Computed values

L12 AuCu3 (-0.8% biaxial strain parallel to (001)) was studied in r²SCAN (remark: doubtful), where its mean Fermi speed equals 8.747 10⁵ m/s. CrB-type calcium monosilicide (P = 2 GPa) was studied in PBEsol (remark: doubtful), where its mean Fermi speed equals 3.414 10⁵ m/s. bcc elemental antimony was studied in PBE+SOC (remark: doubtful), where its mean Fermi speed equals 13.71 10⁵ m/s and its total energy with respect to the Pm-3m structure equals 148.8 meV per atom. hafnium(III) nitride (space group P63/mmc, hexagonal) was studied in PBE (remark: doubtful), where its mean Fermi speed equals 5.028 10⁵ m/s.